Calculated properties

We ran r²SCAN+U+rVV10 on MnSb2F12 (space group P-1) and found that its G is 15.2 GPa, its Young modulus is 38.0 GPa, its Poisson ratio is 0.25, its mass density is 4.38 g cm⁻³, its bulk modulus is 24.8 GPa and its universal anisotropy is 0.67.
We ran r2SCAN on BaLa2Co (space group P-3m1) and found that its G is 8.4 GPa, its Young modulus is 22.2 GPa, its Poisson ratio is 0.33, its mass density is 5.31 g cm⁻³, its bulk modulus is 20.3 GPa and its universal anisotropy is 2.5.
When rhombohedral LiFe6Ge4 (space group R-3m) is calculated with r2SCAN, the G is 67.9 GPa, the Young modulus is 173 GPa, the Poisson ratio is 0.27, the mass density is 7.27 g cm⁻³, the bulk modulus is 125 GPa and the universal anisotropy is 0.80. Experimentally, LiFe6Ge4 (monoclinic, C2/m) has a density of 7.1 g/cm³ (directly measured, not X-ray density).
When tetragonal Y5AlS4 (space group I4/m) is calculated with r2SCAN, the G is 52.6 GPa, the Young modulus is 130 GPa, the Poisson ratio is 0.23, the mass density is 4.44 g cm⁻³, the bulk modulus is 81.7 GPa and the universal anisotropy is 0.90.
When rhombohedral HfAg2Zn9 (space group R-3m) is calculated with r2SCAN, the G is 36.1 GPa, the Young modulus is 97.2 GPa, the Poisson ratio is 0.34, the mass density is 8.98 g cm⁻³, the bulk modulus is 104 GPa and the universal anisotropy is 1.1.
When rhombohedral Ca3Y3ScS8 (space group R-3m) is calculated with r2SCAN, the G is 45.7 GPa, the Young modulus is 112 GPa, the Poisson ratio is 0.23, the mass density is 3.32 g cm⁻³, the bulk modulus is 69.0 GPa and the universal anisotropy is 0.55.
We ran r2SCAN on AgInSn (space group Ima2) and found that its G is 15.4 GPa, its Young modulus is 42.7 GPa, its Poisson ratio is 0.38, its mass density is 8.24 g cm⁻³, its bulk modulus is 61.6 GPa and its universal anisotropy is 0.34.
When Ta3V8Mo (space group P3m1) is calculated with r2SCAN, the G is 74.3 GPa, the Young modulus is 200 GPa, the Poisson ratio is 0.35, the mass density is 9.83 g cm⁻³, the bulk modulus is 215 GPa and the universal anisotropy is 0.06.
When monoclinic Sr3CrTi2O9 (space group C2/m) is calculated with r²SCAN+U, the G is 121 GPa, the Young modulus is 299 GPa, the Poisson ratio is 0.23, the mass density is 5.25 g cm⁻³, the bulk modulus is 188 GPa and the universal anisotropy is 0.00.
When monoclinic MgMnAu2O6 (space group C2/c) is calculated with r²SCAN+U, the G is 58.3 GPa, the Young modulus is 146 GPa, the Poisson ratio is 0.25, the mass density is 8.06 g cm⁻³, the bulk modulus is 78.3 GPa and the universal anisotropy is 2.1.
When monoclinic CuC4ONH7Cl (space group C2/m) is calculated with r²SCAN+rVV10, the G is 4.2 GPa, the Young modulus is 11.4 GPa, the Poisson ratio is 0.37, the mass density is 2.03 g cm⁻³, the bulk modulus is 13.9 GPa and the universal anisotropy is 8.0.
When monoclinic Ca3MgAg (space group P21/m) is calculated with r2SCAN, the G is 9.1 GPa, the Young modulus is 24.5 GPa, the Poisson ratio is 0.34, the mass density is 2.57 g cm⁻³, the bulk modulus is 24.5 GPa and the universal anisotropy is 5.5.